CoSi (No. 225) was studied in PET-OMat-S (machine-learned potential), where its energy relative to the P213 phase equals 723.9 meV per atom.